With r²SCAN, we obtain for the (01-12) surface of GaRuF6 (R-3) (ending in F over 2 F) a perpendicular relaxation of the outermost fluorine atoms away from the slab's central plane of 0.02 Å. With r²SCAN, we obtain for the (001) surface plane of PdBa₂O₃ (Immm, orthorhombic) (outermost layer O, subsurface Ba) a perpendicular relaxation of the outermost oxygen atoms away from the slab's central plane of -0.02 Å.